With r2SCAN+rVV10, we obtain for the reaction AlCH3(g) → AlCH3* (adsorption of a growth species) on clean GaN(11-20) slab (1.14 nm² cell) (remark: not checked against measurements) an adsorption energy (negative if bound) of -3.14 eV.